DFT results

InHf₃Bi₅ (space group P6/mmm, No. 191) by r2SCAN meta-GGA → density 9.931 g cm⁻³, average nearest-neighbor distance ⟨dNN⟩ 3.160 Å, unit-cell parameter a 6.027 Å, lattice constant c 9.011 Å, ⟨dNN⟩ (Hf site, 10-fold coordination) 3.048 Å
La₃Cu₃Bi₄ (space group I4̄3d, No. 220), uniaxial strain ∥ [110]: -1% by r2SCAN meta-GGA → density 9.407 g cm⁻³, average nearest-neighbor distance ⟨dNN⟩ 2.870 Å, distance from lanthanum to the closest atom in its first coordination shell 3.067 Å, longest La–neighbour distance in the first coordination sphere 3.540 Å, average transverse strain 0.235 %